Simulation summary

Sr5Lu8O17 (space group C2/m) was studied in r²SCANh, where its calculated band-gap energy equals 4.38 eV.
trigonal Co₂MnTi₂Sb₃ (space group P3₁, No. 144) was studied in r²SCAN, where its calculated band-gap energy equals 0.00 eV.
tetragonal NiCuS₂ (space group P4₂/mmc, No. 131) was studied in r²SCAN, where its calculated band-gap energy equals 0.00 eV.
Within r²SCAN+rVV10, monoclinic Zn₃Cs₂Si₂Se₈ (space group C2, No. 5) is found to have a calculated band-gap energy of 1.98 eV.